Computed values

According to HSE, a neutral Cu monovacancy (6-fold site) in Zr2Cu2P3 (P-1) (28-atom supercell, referenced to the pure elements) (remark: doubtful: it includes the strain energy of another functional's geometry) has a defect formation enthalpy ΔHf of 0.41 eV.
According to GGA-PBEsol, a neutral Ca monovacancy in Ca2OsInO6 (P21/c) (40 atoms per supercell) (remark: not the ground state) has a net μ_spin per cell of 10 μ_B and a maximum atom-resolved spin moment of 1.238 μ_B.
At the HSE level, SrMg2O3 (Immm) shows a computed band gap of 4.99 eV.
According to TM, Mg2AuAg (110) (Fm-3m) (thickness t = 13.9 Å) has a computed band gap of 0.00 eV.
According to r²SCAN, Ga3N2P (100) (Imm2) (thickness t = 8.5 Å) has an ionization potential of 5.61 eV.
According to PET-OMat-S (machine-learned potential), CuPSe (Pnma) has an enthalpy of formation of -0.14 eV/atom.
According to rMS-RPBEl, Ag4AuSnBi2 (P-4m2) has an electronic DOS in a window of about ±0.4 eV centered on the Fermi energy of 0.356 states/eV per atom.
According to HSE, Ba5Ga (110) (P4/mmm) (thickness t = 11.7 Å) has a computed band gap of 0.00 eV.